When Ru on Hf's site in monoclinic HfO2 in P21/c (charge -3, spin 1/2, about C1 symmetry, nucleus: Hf with 7 O at 2.07 to 2.33 Å and 1 Ru at 2.67 Å, 2.67 Å from the atom with the most spin) is calculated with HSE06 (remark: hardly checked against measurements for such a metal; this charge is never the stable one; the isotropic part lacks core polarization), the ¹⁷⁷Hf HFC principal value Aii (lowest in magnitude) is -3.47 MHz, the hafnium-177 hyperfine interaction tensor eigenvalue with the middle absolute value is -4.07 MHz and the largest-magnitude principal value of the ¹⁷⁷Hf hyperfine tensor is -4.95 MHz. We ran HSE06 on a N interstitial defect in ZrHfO₄ in Pc, monoclinic (polar orthorhombic phase, Hf and Zr in alternate (001) planes, charge -2, spin 1/2, about C1 symmetry, nucleus: Hf with 8 O at 2.06 to 2.34 Å, 4.07 Å from the atom with the most spin) (remark: this charge is never the stable one; the isotropic part lacks core polarization) and found that its ¹⁷⁷Hf HFC principal value Aii (lowest in magnitude) is 26.0 MHz, its hafnium-177 hyperfine interaction tensor eigenvalue with the middle absolute value is 26.2 MHz and its largest-magnitude principal value of the ¹⁷⁷Hf hyperfine tensor is 37.7 MHz.